Computed values

Na2YBiTe4 [P2/m] (+2% biaxial strain in the (100) plane, other dimensions held) was studied in DSH, where its calculated smallest direct gap equals 2.157 eV.